Crystal, Symmetry, System, Functional, Result
C15 LaPt2, Fd-3m, "Au substituting for Pt, 1 in 16", DFT (r2SCAN), lattice parameter a 7.840 Å; average distance from the dopant site to its 6 nearest neighbors 2.784 Å; relative change in mean atomic volume 0.810 %
In2GaP2As, P-3m1, -, DFT (PBEsol), lattice parameter a 3.804 Å; lattice parameter c 9.451 Å
SbBrCl3, P1, "substitutional S impurity at the Br site (site 1 of 2), 1 in every 6 substituted", r2SCAN+D3(BJ), lattice parameter a 6.784 Å; b 6.895 Å; lattice parameter c 7.585 Å; average distance from the dopant site to its nearest neighbor 2.378 Å; relative change in mean atomic volume -1.256 %
4H-Ge, -, "Ru at a substitutional site (site 2 of 2), 1 in every 32 substituted", DFT (r2SCAN), lattice parameter a 3.996 Å; lattice parameter c 13.14 Å; average distance from the dopant site to its 4 nearest neighbors 2.386 Å; relative change in mean atomic volume -0.367 %